DFT results

- hydroxylated (101) face of α-cristobalite SiO₂ with 4.9 OH nm⁻² present as single silanols, band of the Hf-H stretch of HfH bonded to two Cl and two O (one mode per cell) at the reacting site after the step O-HfCl3* + H2 → O-HfHCl2* + HCl (earlier: HfCl4 binds at O-H and loses Cl as HCl), A_cell = 1.6 nm²: rev-vdW-DF2 (remark: such values missed their lab check in r2SCAN+rVV10; the product may have lower forms) harm. freq. 1634 1/cm
- non-crystalline Al₃O₃N, reaction Al-O + HCl → Al-Cl + H-O of one molecule with one Al-O bond, one bond picked for low TS energy, r = 1.81 Å, attacked Al coordination: 4 O + 1 N, leaving O coordination: 3 Al (102°, 130° to the bond): r2SCAN on r2SCAN+rVV10 geometries (remark: the same calculation in r2SCAN+rVV10 missed its lab check on reaction energies; a learned potential made the glass; other bonds change too; the search is unsure in glasses with a metal; the molecule falls apart with no barrier; the attacked bond doesn't fully break) ΔrE relative to the infinitely separated molecule and glass, negative if exoergic 1.46 eV
- gallium phosphide, platinum dopant on a gallium site, charge -2, spin 1/2, about Cs symmetry, nucleus: Pt with 4 P at 2.32 to 2.33 Å, part of the defect and with the most spin: DD-PBE0 on HSE06 geometries (remark: transition-metal guests' couplings missed their lab check; the orbital term is left out, and may be large) axial hyperfine parameter b for platinum-195 (defined by A∥ = a + 2b) 252 MHz
- interstitial O near the interface of SiO2 on the polar faces of 4H-SiC (model 3), 0.7 Å into the amorphous SiO2 from interface 1, the Si face, (0001), of 4H-SiC against SiO2, bonded to 1 C + 1 Si at charge +2, bonded to 2 Si at charge -2, Fermi level at the VBM of 4H-SiC, against O2 molecules: HSE06 (remark: one site in one model; not checked against measurements) formation energy of the defect with charge q = +2 -4.48 eV, formation energy of the defect with charge q = +1 -3.86 eV, formation energy of the defect with charge q = 0 -3.58 eV, formation energy of the defect with charge q = -2 3.74 eV
- a Ga vacancy near the interface of Al2O3 on In0.5Ga0.5As(110), 1.0 Å into the In0.5Ga0.5As from interface 1, the upper (110) face of In0.5Ga0.5As against Al2O3, at a site bonded to 3 As + 1 O: r2SCAN (remark: one site in one model; the defect moves or rebonds away from this site; includes a wider rearrangement of the stack; not converged with the cell's size; the same calculation in HSE06 missed its lab check) disproportionation energy U_eff for 2 D^q → D^(q+1) + D^(q−1), q = +2 -0.23 eV, disproportionation energy U_eff for 2 D^q → D^(q+1) + D^(q−1), q = +1 0.92 eV, disproportionation energy U_eff for 2 D^q → D^(q+1) + D^(q−1), q = 0 -0.61 eV
- beta-Ga2O3 [C2/m], P on O's site, on the O site with 3 Ga neighbours at a mean 1.91 Å, net spin 0 μB at charge +3 and 1 μB at charge +2, in a metastable form at charge +3: DD-r2SCAN (remark: it has rearranged away from the named sites; a lower electronic state was found; one charge is never the lowest (negative U); such values missed their lab check) Franck–Condon energy EFC in final charge state +3, from the ground-state geometry of initial charge state +2 2.59 eV
- interstitial hydrogen near the interface between amorphous HfO₂ and monolayer WS₂, at a depth of 0.4 Å inside the single-layer WS₂ measured from interface 1, with 1 O bond(s) in the +1 charge state and 1 Hf bond(s) in the -1 charge state: HISS (remark: one site in one model; one charge is only metastable; its depth differs with its charge; the same calculation in HSE06 missed its lab check) Fermi level at the +1/-1 charge-state crossover, relative to the monolayer WS₂ VBM 2.43 eV
- tungsten diselenide [#194], 2H, (10-10)[-12-10] shear, all other stress components relaxed: r2SCAN+rVV10 stored elastic energy under 21% shear deformation 180.9 meV atom⁻¹, stored elastic energy under 24.5% shear deformation 226.7 meV atom⁻¹